{"compound": "W2OsB2", "space_group": "Pnnm", "method": "r2SCAN", "reflectance (450 nm) [%]": 55, "reflectance (550 nm) [%]": 58, "reflectance (633 nm) [%]": 60, "reflectance (650 nm) [%]": 60}
{"compound": "TaFe", "space_group": "Pm-3m", "method": "r2SCAN", "magnetisation [T]": 0.40, "spin polarisation at Fermi level [%]": 67}
{"compound": "Zr5C3As2", "space_group": "R-3m", "method": "r2SCAN", "reflectance (450 nm) [%]": 45, "reflectance (550 nm) [%]": 46, "reflectance (633 nm) [%]": 46, "reflectance (650 nm) [%]": 45}
{"compound": "Cr2Ge2O7", "space_group": "C2/m", "method": "r2SCAN+U", "elastic constant (C11) [GPa]": 261, "elastic constant (C12) [GPa]": 147, "elastic constant (C13) [GPa]": 148, "elastic constant (C22) [GPa]": 225, "elastic constant (C23) [GPa]": 126, "elastic constant (C33) [GPa]": 258}
{"compound": "Ta4GeC2S", "space_group": "P-6m2", "method": "r2SCAN", "colour CIELAB (L*)": 80, "colour CIELAB (a*)": 3, "colour CIELAB (b*)": 9, "colour CIELAB (C*)": 10}
{"compound": "Sr5Pt19", "space_group": "R-3m", "method": "r2SCAN", "calculated band gap with spin-orbit coupling [eV]": 0.00}
{"compound": "Au5GeBi2", "space_group": "Cm, monoclinic", "method": "r2SCAN", "electrons per atom (filled shells, Bi 6s)": 2.0, "band centre from the Fermi level (filled shells, Bi 6s) [eV]": -11.03, "electrons per atom (filled shells, Bi 6p)": 3.1, "band centre from the Fermi level (filled shells, Bi 6p) [eV]": -3.51}
{"compound": "Eu", "space_group": "Cmme", "method": "r2SCAN", "resistivity times mean free path along worst axis [×10⁻¹⁶ Ω m²]": 167}
{"compound": "Sr16Ti8O31", "space_group": "P-1, triclinic", "method": "HSE06", "sizes of the largest moments within atomic spheres (Ti) [μB]": 0.14}
{"compound": "BaBi2F8", "space_group": "C2/m, monoclinic", "method": "r2SCAN", "gap slope with pressure [meV/GPa]": 4.1, "calculated gap slope with log volume [eV]": -0.32, "calculated least direct gap slope with log volume [eV]": -0.84, "hydrostatic bulk modulus [GPa]": 76.7}
{"compound": "CsRb2K2P4", "space_group": "C2/m, monoclinic", "method": "r2SCAN+rVV10 shifted to the HSE06 gap", "refractive index at 589 nm (nearly perpendicular to the ac plane)": 2.03, "refractive index at 589 nm (at 38° from c)": 2.05, "refractive index at 589 nm (at 11° from a)": 2.42}
{"compound": "Pd5Au2Te", "space_group": "I4/mmm", "method": "r2SCAN", "nearest neighbours (Pd–Pd) [Å]": 2.80, "nearest neighbours (Pd–Te) [Å]": 2.80, "nearest neighbours (Pd–Au) [Å]": 2.83}